First-principles data

Task: estimate the r2SCAN+U result for Sr<sub>2</sub>MnO<sub>3</sub>F (space group P4/nmm) (calculated at 300 K).
Answer: median phonon group velocity (heat-carrying modes, minimum-κ direction) 2.4 km/s and median τ<sub>ph</sub> (heat carriers, lowest-κ direction) 8.5 ps